GGA-PBEsol run on Ge5C (P2_1) finished: average DOS within approximately ±0.4 eV of the Fermi level = 0.332 states/eV per atom
vdW-DF2 run on Hf2TiV3In2C2 (Fmmm) finished: average DOS within approximately ±0.4 eV of the Fermi level = 0.921 states/eV per atom
DFT-LDA run on YLuCo4Ge4 (Cmmm) finished: average DOS within approximately ±0.4 eV of the Fermi level = 0.676 states/eV per atom
GGA-PBEsol run on Si5Ge3 (P1) finished: average DOS within approximately ±0.4 eV of the Fermi level = 0.190 states/eV per atom, frequency of the highest optical mode at Γ in the computed cell = 431.7 cm⁻¹, mixing energy relative to Si and Ge in the Ia-3 structure = 15.93 meV atom⁻¹
r2SCAN+D3(BJ) run on NbMo3Se8 (P-6m2) finished: average DOS within approximately ±0.4 eV of the Fermi level = 0.221 states/eV per atom
r²SCAN run on Cd6STe5 (P-3m1) (remark: doubtful) finished: average DOS within approximately ±0.4 eV of the Fermi level = 0.323 states/eV per atom
vdW-DF3-opt1 run on Ni3AgAu2In6 (R-3), +4.5% biaxial strain parallel to (0001), zero out-of-plane strain finished: average DOS within approximately ±0.4 eV of the Fermi level = 0.495 states/eV per atom
HSE run on Ti3WO8 (Immm) finished: average DOS within approximately ±0.4 eV of the Fermi level = 0.120 states/eV per atom, spin polarisation near the Fermi level = 93.98 %, largest on-site spin moment = 0.803 μB
r2SCAN+rVV10 run on YCu4Zn2 (I4/mmm) finished: average DOS within approximately ±0.4 eV of the Fermi level = 0.402 states/eV per atom
r2SCAN+rVV10 run on TaNb3Se2 (P4mm) finished: average DOS within approximately ±0.4 eV of the Fermi level = 0.535 states/eV per atom
r2SCAN+SOC run on TiTaC (I4_1md) finished: average DOS within approximately ±0.4 eV of the Fermi level = 0.574 states/eV per atom
mTASK run on TiNb5W2Al4 (I4mm) finished: average DOS within approximately ±0.4 eV of the Fermi level = 0.613 states/eV per atom
rVV10 run on HfZrTiSe6 (Cm) finished: average DOS within approximately ±0.4 eV of the Fermi level = 0.255 states/eV per atom, frequency of the highest optical mode at Γ in the computed cell = 248.7 cm⁻¹
HSE run on TaWIr10 (C2/m) finished: average DOS within approximately ±0.4 eV of the Fermi level = 0.441 states/eV per atom
vdW-DF-cx run on V2MoAl (Immm) finished: average DOS within approximately ±0.4 eV of the Fermi level = 1.078 states/eV per atom
r²SCAN run on Cu3Sn2Pb (R32), on the lattice of Ir3Sn2Pb (remark: doubtful) finished: average DOS within approximately ±0.4 eV of the Fermi level = 0.353 states/eV per atom
r²SCAN run on Ti3GaC (Pm-3m) finished: average DOS within approximately ±0.4 eV of the Fermi level = 0.630 states/eV per atom, modulus of rigidity (Hill average) = 103.6 GPa, Young's modulus (Voigt–Reuss–Hill average) = 256.6 GPa, elastic tensor component C11 = 344.5 GPa, elastic tensor component C12 = 72.96 GPa, elastic tensor component C44 = 86.40 GPa
GGA-PBEsol run on MgSc3Co2 (P4/mmm) (remark: doubtful: two programs disagree under PBEsol) finished: average DOS within approximately ±0.4 eV of the Fermi level = 0.684 states/eV per atom, largest on-site spin moment = 0.497 μB
r²SCAN run on Ca2Co2CSi (C2/m) finished: average DOS within approximately ±0.4 eV of the Fermi level = 0.376 states/eV per atom
MS-PBEl run on RuRh2Ga3 (P4/mmm) finished: average DOS within approximately ±0.4 eV of the Fermi level = 0.307 states/eV per atom
HSE run on Ta4RhAu3 (I4/mmm) finished: average DOS within approximately ±0.4 eV of the Fermi level = 0.448 states/eV per atom, modulus of rigidity (Hill average) = 99.44 GPa, Young's modulus (Voigt–Reuss–Hill average) = 260.0 GPa, frequency of the highest optical mode at Γ in the computed cell = 198.2 cm⁻¹, excess enthalpy over a mechanical mixture of P4/mmm TaRh and P4/mmm TaAu = -1.626 meV atom⁻¹, Voigt-Reuss-Hill Poisson ratio ν_VRH = 0.307
AM05 run on HfTa3Cr8 (P-4m2) finished: average DOS within approximately ±0.4 eV of the Fermi level = 0.901 states/eV per atom
DFT-LDA run on Ta2NbSn3Se6 (P-62m) finished: average DOS within approximately ±0.4 eV of the Fermi level = 0.401 states/eV per atom
GGA-PBEsol run on NaCl-type LaP finished: average DOS within approximately ±0.4 eV of the Fermi level = 0.210 states/eV per atom, modulus of rigidity (Hill average) = 46.45 GPa, Young's modulus (Voigt–Reuss–Hill average) = 116.3 GPa, elastic tensor component C11 = 181.5 GPa, elastic tensor component C12 = 26.52 GPa, elastic tensor component C44 = 32.55 GPa
GGA-PBEsol run on Zr8Pt2AgAu (I4/mmm) finished: average DOS within approximately ±0.4 eV of the Fermi level = 0.652 states/eV per atom
r2SCAN+D3(BJ) run on ZrSnSe4 (P-1) finished: average DOS within approximately ±0.4 eV of the Fermi level = 0.219 states/eV per atom
LDA (VWN) run on Nb6PdRh (Pm-3) finished: average DOS within approximately ±0.4 eV of the Fermi level = 1.016 states/eV per atom
DFT-LDA run on Ti8CuAgZn2 (I4/mmm) finished: average DOS within approximately ±0.4 eV of the Fermi level = 0.887 states/eV per atom
GGA-PBEsol run on HfW4Se10 (P-3m1) finished: average DOS within approximately ±0.4 eV of the Fermi level = 0.442 states/eV per atom
DFT-LDA run on Co2RhNi3Sc6 (Immm) finished: average DOS within approximately ±0.4 eV of the Fermi level = 0.667 states/eV per atom
r²SCAN run on La4Rh4PbSi3 (I4mm), with the lattice vectors of Y4Rh4PbSi3 finished: average DOS within approximately ±0.4 eV of the Fermi level = 0.773 states/eV per atom
GGA-PBEsol run on CeFeCoP2 (I-4m2) (remark: doubtful) finished: average DOS within approximately ±0.4 eV of the Fermi level = 1.728 states/eV per atom, frequency of the highest optical mode at Γ in the computed cell = 413.4 cm⁻¹